Co(BF$_4$)F(100) surface in C2/c, monoclinic, top layer F, then F and CoBF; r2SCAN+U; computed surface band gap: 3.47 eV
orthorhombic Ba2SiO4 in Pnma, (100) surface, ending in Ba over 3 O, Si and BaO; DFT-r2SCAN; computed surface band gap: 3.47 eV
NaPrTiO$_4$(101) surface in P4/nmm, tetragonal, top layer O (out of TiO), then Ti (out of TiO) and 2 O; DFT-r2SCAN (remark: 4f levels left out); computed surface band gap: 2.57 eV
CaZn$_2$Sb$_2$(10$\bar{1}$2) surface in P$\bar{3}$m1, trigonal, top layer half a plane of Ca, then Zn; r2SCAN+rVV10; computed surface band gap: 0.15 eV
TlTmTe$_2$(01$\bar{1}$2) surface in R$\bar{3}$m, rhombohedral, top layer Te, then TlTm; r2SCAN+rVV10 (remark: 4f levels left out); computed surface band gap: 0.76 eV
SrCaCu(PO$_4$)$_2$(01$\bar{1}$) surface in P$\bar{1}$, triclinic, top layer O, then O and CuO$_2$; DFT-r2SCAN; computed surface band gap: 1.12 eV
C$_{20}$H$_{26}$O$_{16}$Zn$_2$(100) surface in P$\bar{1}$, triclinic, top layer Zn, then O; r2SCAN+rVV10; computed surface band gap: 2.91 eV
perovskite SrBiO$_3$(010) surface, top layer O, then O and SrO; DFT-r2SCAN; computed surface band gap: 0.72 eV
2H-zinc sulfide(11$\bar{2}$0) surface, top layer ZnS, then ZnS; DFT-r2SCAN; computed surface band gap: 2.78 eV
Ag$_2$Mg$_2$SeO$_6$(13$\bar{1}$) surface in C2/m, monoclinic, top layer O, then 2 O; DFT-r2SCAN; computed surface band gap: 1.31 eV
Rb$_2$MnTe$_2$(110) surface in Ibam, orthorhombic, top layer Rb, then Te; r2SCAN+rVV10; computed surface band gap: 2.41 eV
CuAlGeSe$_4$(110) surface in I$\bar{4}$, tetragonal, top layer half a plane of AlSe$_2$, then Se; DFT-r2SCAN; computed surface band gap: 0.00 eV
ordered In$_{0.2}$Al$_{0.8}$Sb(110) surface in Imm2, orthorhombic, top layer half a plane of In, then Sb; r2SCAN+rVV10; computed surface band gap: 0.53 eV
TlScMo$_2$O$_8$(10$\bar{1}$0) surface in P$\bar{3}$m1, trigonal, top layer O (out of MoO$_2$), then MoO (out of MoO$_2$) and 2 O; DFT-r2SCAN; computed surface band gap: 3.15 eV
yttrium oxyhydroxide (YO(OH)) in P2$_1$/m, monoclinic, (100) face, top layer H, then 2 O; DFT-r2SCAN; computed surface band gap: 4.43 eV
Ca$_3$Cu$_2$O$_5$(110) surface in Immm, orthorhombic, top layer half a plane of O, then Ca$_3$Cu$_2$O$_3$; DFT-r2SCAN; computed surface band gap: 0.30 eV